First-principles data

formula; space group; theory; result; measured
hexagonal InScS2; P63/mmc, #194; AFQMC on cohesion (with the RPA's size correction); "AFQMC cohesive energy 4.67 eV per atom; relative correlation contribution to the cohesive energy 39 %"; -
Ba2MgMoO6; Fm-3m; AFQMC on cohesion (with the RPA's size correction); "AFQMC cohesive energy 5.72 eV per atom; relative correlation contribution to the cohesive energy 46 %"; -
2H-WTe2; -; AFQMC on cohesion (with the RPA's size correction); "AFQMC cohesive energy 4.70 eV per atom; relative correlation contribution to the cohesive energy 82 %"; -
trigonal MoWBeZnN4; P3m1, #156; AFQMC on cohesion (with the RPA's size correction); "AFQMC cohesive energy 5.62 eV per atom; relative correlation contribution to the cohesive energy 63 %"; -
LiAlO2; I-42d; AFQMC on cohesion (with the RPA's size correction); "AFQMC cohesive energy 5.68 eV per atom; relative correlation contribution to the cohesive energy 29 %"; -
tetragonal Li4TeO5; I4/m, #87; AFQMC on cohesion (with the RPA's size correction); "AFQMC cohesive energy 4.18 eV per atom; relative correlation contribution to the cohesive energy 44 %"; -
tetragonal BeAg2SiO4; I-4, #82; AFQMC on cohesion (with the RPA's size correction); "AFQMC cohesive energy 5.10 eV per atom; relative correlation contribution to the cohesive energy 35 %"; -
orthorhombic B5O3N3; Ama2, #40; AFQMC on cohesion (with the RPA's size correction); "AFQMC cohesive energy 6.68 eV per atom; relative correlation contribution to the cohesive energy 26 %"; -
orthorhombic B2O3; Cmc21, #36; AFQMC on cohesion (with the RPA's size correction); "AFQMC cohesive energy 6.62 eV per atom; relative correlation contribution to the cohesive energy 28 %"; B2O3 (phase not stated): cohesive energy = 6.467 eV per atom (heats of formation)
tetragonal ordered Mg0.25Zn0.75O; I4/mmm, #139; AFQMC on cohesion (with the RPA's size correction); "AFQMC cohesive energy 4.08 eV per atom; relative correlation contribution to the cohesive energy 39 %"; -
wurtsalt ZrZnN2; P3m1, #156; AFQMC on cohesion (with the RPA's size correction); "AFQMC cohesive energy 5.44 eV per atom; relative correlation contribution to the cohesive energy 44 %"; -
Li3SrCuS3; R3m; AFQMC on cohesion (with the RPA's size correction); "AFQMC cohesive energy 3.89 eV per atom; relative correlation contribution to the cohesive energy 32 %"; -
BaSr2O3; P-3m1; AFQMC on cohesion (with the RPA's size correction); "AFQMC cohesive energy 5.14 eV per atom; relative correlation contribution to the cohesive energy 38 %"; -
CaTiN2; Pmmn; AFQMC on cohesion (with the RPA's size correction); "AFQMC cohesive energy 5.51 eV per atom; relative correlation contribution to the cohesive energy 50 %"; -
rock-salt CdS; Fm-3m; AFQMC on cohesion (with the RPA's size correction); "AFQMC cohesive energy 2.79 eV per atom; relative correlation contribution to the cohesive energy 45 %"; CdS (P63mc): cohesive energy = 2.84 eV per atom (heats of formation)
monoclinic B5C2; P21/c, #14; AFQMC on cohesion (with the RPA's size correction); "AFQMC cohesive energy 6.55 eV per atom; relative correlation contribution to the cohesive energy 27 %"; -
rhombohedral GaF3; -; AFQMC on cohesion (with the RPA's size correction); "AFQMC cohesive energy 4.25 eV per atom; relative correlation contribution to the cohesive energy 29 %"; cohesive energy = 4.35 eV per atom (heats of formation)
zinc-blende BeS; -; AFQMC on cohesion (with the RPA's size correction); "AFQMC cohesive energy 4.58 eV per atom; relative correlation contribution to the cohesive energy 27 %"; cohesive energy = 824 kJ/mol, or 4.27 eV per atom (heats of formation)
monoclinic SnBa4C3; C2/m, #12; AFQMC on cohesion (with the RPA's size correction); "AFQMC cohesive energy 4.47 eV per atom; relative correlation contribution to the cohesive energy 38 %"; -
tetragonal Al2CuPN4; I-42m, #121; AFQMC on cohesion (with the RPA's size correction); "AFQMC cohesive energy 5.22 eV per atom; relative correlation contribution to the cohesive energy 43 %"; -
orthorhombic MoB2O6; Pmn21, #31; AFQMC on cohesion (with the RPA's size correction); "AFQMC cohesive energy 6.09 eV per atom; relative correlation contribution to the cohesive energy 40 %"; -
LiMoAsS; R3m; AFQMC on cohesion (with the RPA's size correction); AFQMC cohesive energy 4.48 eV per atom; -
BN; P63/mmc; AFQMC on cohesion (with the RPA's size correction); "AFQMC cohesive energy 6.78 eV per atom; relative correlation contribution to the cohesive energy 27 %"; cohesive energy = 6.6 eV per atom (hexagonal)
monoclinic HgCs2S2; C2/m, #12; AFQMC on cohesion (with the RPA's size correction); "AFQMC cohesive energy 2.62 eV per atom; relative correlation contribution to the cohesive energy 45 %"; -